First-principles data

We ran HSE on BaPdO$_3$ (C2/m) and found that its theoretical VBM–CBM gap is 3.21 eV.